First-principles data

r2SCAN-D4/SMD//B3LYP-D4 gives Si-O bond breaking by HF(aq) plus H$_3$O⁺(aq) in SiO$_2$ modeled as a SiF$_3$-OSi(OSiH$_3$)$_3$ cluster (extra explicit H2O: 3, etchant: 1 mol/L, preassociated, mechanism: associative) (remark: this method missed its lab check; in ωB97M-V/SMD it lies below a neighboring minimum, so is no barrier from that side) a ΔG(separated reactants → H-transfer TS3) at 25 °C of 23.7 kJ/mol.
LAK on r2SCAN geometries predicts that an O atom (bonded to 1 In and 3 Zn at 1.94 to 2.19 Å) in amorphous InZnO_x (In/Zn = 1/5) (defect-free quenched configuration #2) (remark: such values missed their lab check; a learned potential made the glass) has a nuclear quadrupole coupling constant C_Q of ¹⁷O of -3.05 MHz.
HSE06 ΔSCF on r2SCAN geometries predicts that a Zn atom (with a share of the trapped electrons; neighbours O at 1.92, 2.00 and 2.18 Å; nearest metal Ga at 2.34 Å; 4.05 Å from the defect) at interstitial H (charge -1; as a hydroxyl; nearest metals Ga at 2.4 Å, In at 2.7 Å, In at 2.7 Å, In at 2.8 Å and In at 2.8 Å) in amorphous In-Ga-Zn oxide (In:Ga:Zn = 2:1:1) (remark: not checked against measurements; a learned potential made the glass; metals trap two of the electrons, and in HSE06 such forms are almost never as stable as charge +1; without the cell's charged background, about 0.2 eV higher per unit of positive charge) has a zinc 2p core-level binding energy minus its mean value in the film without defects of -0.14 eV.
rev-vdW-DF2 on r2SCAN+rVV10 geometries predicts that the reaction Hf-O + H2O → Hf-OH + H-O of one molecule with one Hf-O bond in a-HfAl$_2$O$_5$ (for one 2.07 Å bond chosen for a low-energy transition state, attacked Hf bonded to 7 O, leaving O bonded to 2 Al and 1 Hf at 103° and 104° to that bond) (remark: barely checked against measurements; a learned potential made the glass; other bonds change too; probably about 0.2 eV too low, to judge by coupled cluster on molecules; the search is unsure in glasses with a metal; the attacked bond doesn't fully break) has a barrier height from the molecule's lowest-energy configuration adjacent to the bond of 0.48 eV.
LAK on r2SCAN geometries gives an In atom (bonded to 6 O; 2.82 Å from the defect) at interstitial H (charge -1; as H on metal; nearest metals In at 1.8 Å, In at 2.1 Å, In at 2.8 Å, In at 2.8 Å and In at 2.8 Å) in non-crystalline In–Ga–Zn oxide with [In]:[Ga]:[Zn] = 10:1:1 (remark: such values missed their lab check, which had only other elements; a learned potential made the glass; usually not the lowest form at this charge) a ¹¹⁵In quadrupolar coupling constant C_Q of 126 MHz.
LAK on r2SCAN geometries gives an In atom (with a share of the trapped electrons; neighbours O at 2.15, 2.23, 2.31, 2.48, 2.56 and 2.58 Å; nearest metal In at 2.87 Å; 3.04 Å from the defect) at interstitial H (charge -1; as a hydroxyl; nearest metals In at 2.7 Å, In at 2.7 Å, Ga at 2.9 Å, In at 3.0 Å and In at 3.0 Å) in amorphous In-Ga oxide (In:Ga = 1:1) (remark: such values missed their lab check, which had only other elements; a learned potential made the glass; metals trap two of the electrons, and in HSE06 such forms are almost never as stable as charge +1) a ¹¹⁵In quadrupolar coupling constant C_Q of -335 MHz and an EFG asymmetry parameter η of 0.31.
transition-state theory on r2SCAN+rVV10 gives the reaction O-[C2H6ClSi]* + MoCl5 → O-MoCl4* + [C2H6ClSi]Cl at a full inhibitor layer of dichlorodimethylsilane (bound by SiMe2Cl2 + H* → SiC2H6Cl* + HCl; 2.8 per nm²) on OH-terminated amorphous SiO$_2$ (4.1 OH nm⁻²) (1.45 nm² slab cell, gas phase at 10 Pa) (remark: not checked against measurements; an unconfirmed saddle; one patch of a glass that a learned potential made; the slab has a lower form; with estimated vibrations) a log₁₀ of the Arrhenius prefactor for the surface reaction starting from the adsorbed state, in s⁻¹, at 400 °C of 10.8 and a log10(k/s⁻¹) from the adsorbed state at 400 °C of -8.2.
PBE0-D3(BJ)//ωB97X-D3(BJ) predicts that the gas-phase ion-pair dissociation e⁻ + HfH$_3$Cl → HfH$_3$⁺ + Cl⁻ + e⁻ (remark: not checked against measurements) has a 0 K thermochemical threshold energy of 9.37 eV.
RPBE on rescaled rev-vdW-DF2 geometries predicts that Br in place of one Rh atom 1.2 Å below the Rh(110) surface (Br relaxes off the site) (remark: the same calculation in rev-vdW-DF2 missed its lab check on pure metals) has a Br_Rh defect formation energy with chemical potentials fixed by gas-phase HBr minus ½ H$_2$ for Br and the elemental solid for Rh of -0.17 eV and an energy of the impurity at this site relative to the same kind of site 5.2 Å deep (negative means more stable here) of -3.72 eV.
transition-state theory on optB88-vdW//r2SCAN+rVV10 predicts that 2,2,6,6-tetramethyl-3,5-heptanedione (enol) adsorbed on bare TiN(100) (1.78 nm² cell, gas at 10 Pa) (remark: not checked against measurements) has a log10 of the equilibrium fractional coverage by the intact molecule at 250 °C, ignoring reactions of 0.0.
binary-encounter-Bethe (BEB) theory on Hartree-Fock orbitals with an ωB97M-V threshold predicts that gaseous HfF4(OMe2) (name: (dimethyl ether)tetrafluorohafnium) (remark: not checked against measurements; Hartree-Fock's electronic state may differ from DFT's) has a k$_{iz}$ (Maxwellian, T$_e$ = 2 eV) of 4.7e-17 m³/s, a k$_{iz}$ (Maxwellian, T$_e$ = 3 eV) of 6.7e-16 m³/s, a k$_{iz}$ (Maxwellian, T$_e$ = 5 eV) of 7.2e-15 m³/s and a k$_{iz}$ (Maxwellian, T$_e$ = 10 eV) of 5.7e-14 m³/s.
r2SCAN gives an additional Ge atom in F-doped silica glass (SiOF) with 7% F (+1 charge state, average over supercells) (remark: the glass is a bond-switching model) a Bader charge of Ge at the migration saddle point of 0.82 e, a N↑ − N↓ at the saddle point of migration of 1 μB, a d$_{NN}$(Ge) at the migration transition state of 2.22 angstrom and an elastic strain energy of the glass network at the migration transition state of 0.69 eV.
RPBE predicts that the Σ17 (530)[001] symmetric tilt grain boundary in β-Sn (remark: the same calculation in r2SCAN missed its lab check; may depend on the cell's size; the boundary is a wide layer) has a grain boundary formation energy of 0.168 J m-2.
ωB97M-V//ωB97X-D3(BJ) predicts that the gas-phase dissociation SeHEt⁻ (in loosely held pieces) → SeH⁻ + C2H5 (remark: not checked against measurements; the ion is at best metastable) has a dissociation energy at 0 K of 0.16 eV.
r2SCAN+rVV10 predicts that an isolated slab with 8 metal-atom layers built from bulk P42/nmc ZrO$_2$ in the (100) orientation (hkl in the 3.6 × 3.6 × 5.2 Å cell setting, NH-for-O substitution at 1 per 37 Å² on each face) (remark: the same calculation in HSE06 missed its lab check; it may have no barrier to the lower form; sensitive to the arrangement of H; only metastable; the k-mesh can miss a band edge) has a depth of the bulk valence band maximum below the average of the two surface vacuum levels of 6.55 eV.
RPBE//rev-vdW-DF2 gives the reaction Mo(N(CH3)2)4* + H* → Mo(N(CH3)2)3* + HN(CH3)2* on Mo(321) (remark: the barrier may be far too high, as the path may not begin at the reactant's lowest pose; only an estimate, as no saddle converged; further bonds break past the saddle) an activation energy relative to the separately adsorbed reactants of 0.85 eV.
scalar-relativistic ωB97M-V gives an isolated pair of neutral B and O atoms (lowest electronic state found, head-on collision, by centre-of-mass energy) (remark: not checked against measurements) a distance of closest approach at 1 eV of 0.883 angstrom, a distance of closest approach at 3 eV of 0.861 angstrom, a distance of closest approach at 10 eV of 0.803 angstrom, a distance of closest approach at 30 eV of 0.702 angstrom, a distance of closest approach at 100 eV of 0.539 angstrom and a distance of closest approach at 300 eV of 0.3495 angstrom.
transition-state theory on ωB97M(2)//PBE0-D3(BJ) gives the gas-phase reaction ZrCp2Me2 + H2O → ZrCpMe2(OH) + CpH (remark: not checked against measurements; the barrier from the reactants' complex may be much higher) a log10(k′/s⁻¹), with k′ the pseudo-first-order rate constant at 100 Pa co-reactant and 200 °C of -9.4, a log10(k′/s⁻¹), with k′ the pseudo-first-order rate constant at 100 Pa co-reactant and 300 °C of -7.2 and a log10(k′/s⁻¹), with k′ the pseudo-first-order rate constant at 100 Pa co-reactant and 400 °C of -5.7.
r2SCAN-D4/SMD//B3LYP-D4 gives the aqueous cleavage of the Si-H bond of Si(OSiH3)2(SiH3)-H (a cluster model of silicon's native oxide) by F⁻ (3 added explicit waters, c(etchant) = 1 mol/L, along the associative path) (remark: this method missed its lab check; the change with temperature is unreliable) a per-bond log10 TST rate (rate in s⁻¹) for 1 M etchant at T = 80 °C of 3.4.
PBEsol ΔSCF on r2SCAN+rVV10 geometries gives a surface Al atom (bonded to 3 N, and to C of the adsorbate; 0.1 Å below the adsorbate-free surface's top heavy atom) beside intact adsorbed MgCp2 on bare AlN(10-10) (coverage 1.08 per nm²) (remark: its lab check passed, but had no case like this; partly dissociated, with a bond stretched by over 18%) an aluminum 2p3/2 core-electron binding energy shift (ΔCEBE) from the same level in the substrate of 0.78 eV.
PBEsol ΔSCF on HSE06 geometries predicts that an In atom (bonded to 5 O at 2.05 to 2.32 Å; 6.9 Å into the amorphous InGaZnO4 from the interface) in a stack of all-amorphous Al$_2$O$_3$-on-InGaZnO$_4$ stack (remark: atoms' shifts narrowly missed their lab check; one small model of the interface) has an In 3d BE shift (reference: mean peak position inside the amorphous InGaZnO$_4$ film) of -0.03 eV, an In 3d XPS shift (initial-state part, referenced to the average peak position inside the amorphous InGaZnO$_4$ film) of -0.03 eV and a final-state (relaxation) component of the In 3d chemical shift referenced to the mean peak position inside the amorphous InGaZnO$_4$ of 0.00 eV.
rev-vdW-DF2 gives an ordered monolayer of the thiol C18H38S (R-SH → RS* + H*, R = octadecyl, H* on a surface anion) on bare (101) surface of anatase TiO$_2$ (5.17 molecules/nm², 2 per cell) (remark: this kind of calculation missed its lab check; not every molecule is bonded to the surface; protons moved, so the layer isn't quite the equation's product) a height of the monolayer's topmost atom above that of the uncoated surface, excluding hydrogen atoms of 22.8 angstrom.
HSE06 on r2SCAN geometries predicts that an O atom (bonded to 1 Ga and 3 Zn at 1.86 to 2.47 Å) in non-crystalline In–Ga–Zn oxide with [In]:[Ga]:[Zn] = 1:3:6 (defect-free quenched configuration #4) (remark: such values missed their lab check; a learned potential made the glass) has a nuclear quadrupole coupling constant C_Q of ¹⁷O of 2.98 MHz.
PBEsol predicts that the band of the rock of CH3 bonded to N (the highest in wavenumber of 3 such; one mode per cell) at the reacting site after the step SiMe3(NMe2) → SiMe3* + NMe2* on clean (-111) surface of HfO$_2$ in the monoclinic phase (computational cell 1.3 nm² in area) (remark: not checked against measurements; the product may have lower forms) has an IR band intensity per simulation cell (electric field along the surface normal) of 5.0 km/mol.